First-principles data

ωB97M-V//r2SCAN+rVV10 run on pyridine adsorbed on fluorinated monoclinic HfO2(-111), with 18.3 F per nm², coverage 0.76 per nm², intact (remark: not checked against measurements; the surface is metastable, as it has a lower form; a bond of the surface opens) finished: adsorption energy, defined as E(adsorbate/surface) − E(surface) − E(free adsorbate) = -1.45 eV
DD-PBE0 run on one added water molecule (whole or as two hydroxyls) in amorphous In-Ga-Zn oxide (In:Ga:Zn = 2:1:3) (remark: a learned potential made the glass; not checked against measurements, and a related check on crystals missed) finished: standard deviation over sites beside voids of the energy as two hydroxyls less that as the whole molecule = 0.55 eV